When a neutral Zr interstitial in ZrGaAl (Pnma) (24-atom cell) is calculated with PBEsol, the DOS within ~0.4 eV of EF is 0.449 states/eV per atom.